DFT results

Compound & Symmetry & Theory & Bulk modulus [GPa] \\
\hline
monoclinic Ba3H2As4O14 & C2/c, no. 15 & r2SCAN & 44 \\